DFT results

At the r2SCAN meta-GGA level, an In atom (bonded to 5 O; 3.89 Å from the defect) at interstitial H (charge -1; as H on metal; nearest metals Ga at 1.6 Å, Zn at 2.1 Å, Ga at 3.2 Å, Zn at 3.4 Å and In at 3.7 Å) in amorphous InGaZnO4 of low density (4.75 g/cm³) (remark: not checked against measurements; a learned potential made the glass; usually not the lowest form at this charge; without the cell's charged background, about 0.2 eV higher per unit of positive charge; with the core hole its sign may differ) shows an initial-state contribution to the In 1s binding energy shift from the average over In atoms in the defect-free film of -0.35 eV and an In 1s BE shift (initial state only, same atom, defective minus pristine) of -0.02 eV.